Computed values

According to SevenNet-0 (machine-learned potential), Hf6MnVN2 in Amm2, orthorhombic has an average volume per atom of 16.4 Å3/atom.

According to HSE06, LaNi2Pt2Ga6 in Amm2, orthorhombic has a density of states within about 0.4 eV of the Fermi energy of 0.304 states/eV per atom.